{"formula": "tetragonal Mg2ScAl", "sg": "I4/mmm", "xc": "DFT-r2SCAN", "crystal density [g/cm^3]": 2.410, "average nearest-neighbour interatomic distance [Å]": 2.981, "lattice parameter along the a axis [Å]": 4.477, "unit-cell edge length c [Å]": 16.57, "average Al-site bond length (8 nearest neighbors) [Å]": 2.922}
{"formula": "orthorhombic CoAlSi", "sg": "Pnma", "xc": "DFT-r2SCAN", "crystal density [g/cm^3]": 4.754, "average nearest-neighbour interatomic distance [Å]": 2.311, "lattice parameter along the a axis [Å]": 7.577, "cell parameter along the b axis [Å]": 3.850, "unit-cell edge length c [Å]": 5.460, "average Si-site bond length (10 nearest neighbors) [Å]": 2.559}
{"formula": "Y2ScBN4", "sg": "I-4m2", "xc": "DFT-r2SCAN", "crystal density [g/cm^3]": 4.824, "average nearest-neighbour interatomic distance [Å]": 1.898, "lattice parameter along the a axis [Å]": 4.896, "unit-cell edge length c [Å]": 8.317, "average B-site bond length (2 nearest neighbors) [Å]": 1.527}
{"formula": "Zr2CoSi3", "sg": "P63/mmc", "xc": "DFT-r2SCAN", "crystal density [g/cm^3]": 6.241, "average nearest-neighbour interatomic distance [Å]": 2.568, "lattice parameter along the a axis [Å]": 5.081, "unit-cell edge length c [Å]": 7.750, "average Co-site bond length (6 nearest neighbors) [Å]": 2.427}
{"formula": "AuCu3-type LaPd3", "experiment": "a = 4.233 Å (ordered Cu3Au type)", "xc": "DFT-PBEsol", "crystal density [g/cm^3]": 10.63, "average nearest-neighbour interatomic distance [Å]": 2.935, "lattice parameter along the a axis [Å]": 4.151, "average La-site bond length (12 nearest neighbors) [Å]": 2.935}
{"formula": "tetragonal NbIrCuAl", "sg": "P42/mmc", "xc": "DFT-r2SCAN", "crystal density [g/cm^3]": 10.62, "average nearest-neighbour interatomic distance [Å]": 2.677}
{"formula": "hexagonal GaS", "sg": "P63/mmc", "case": "started as NiAs type", "experiment": "GaS (hexagonal (lamellar), P63/mmc): density 3.86 g/cm³", "xc": "DFT-PBEsol", "crystal density [g/cm^3]": 4.802, "average nearest-neighbour interatomic distance [Å]": 2.607, "lattice parameter along the a axis [Å]": 3.556, "unit-cell edge length c [Å]": 6.428, "d_min(Ga–any atom) [Å]": 2.607}
{"formula": "tetragonal ErPSe4", "sg": "I41/amd", "xc": "DFT-PBEsol", "crystal density [g/cm^3]": 5.316, "average nearest-neighbour interatomic distance [Å]": 2.333, "lattice parameter along the a axis [Å]": 9.267, "unit-cell edge length c [Å]": 7.481, "first-shell ⟨d⟩ at the Se site [Å]": 2.231}
{"formula": "Zr2Mn6B", "sg": "Fm-3m", "xc": "DFT-PBEsol", "crystal density [g/cm^3]": 7.560, "average nearest-neighbour interatomic distance [Å]": 2.184, "lattice parameter along the a axis [Å]": 7.716, "first-shell ⟨d⟩ at the Mn site [Å]": 2.028}
{"formula": "triclinic Cu2HgSnS2Se2", "sg": "P1", "xc": "DFT-r2SCAN", "crystal density [g/cm^3]": 6.044, "average nearest-neighbour interatomic distance [Å]": 2.381, "lattice parameter along the a axis [Å]": 6.929, "cell parameter along the b axis [Å]": 6.971, "unit-cell edge length c [Å]": 8.038}
{"formula": "orthorhombic InB4P4Sb", "sg": "Imm2", "xc": "DFT-r2SCAN", "crystal density [g/cm^3]": 4.417, "average nearest-neighbour interatomic distance [Å]": 2.084, "lattice parameter along the a axis [Å]": 3.438, "cell parameter along the b axis [Å]": 3.446, "unit-cell edge length c [Å]": 25.61, "average In-site bond length (4 nearest neighbors) [Å]": 2.477}
{"formula": "rhombohedral B2NSb", "sg": "R3m", "xc": "DFT-r2SCAN", "crystal density [g/cm^3]": 5.363, "average nearest-neighbour interatomic distance [Å]": 1.788, "lattice parameter along the a axis [Å]": 3.282, "unit-cell edge length c [Å]": 31.35, "average N-site bond length (4 nearest neighbors) [Å]": 1.844}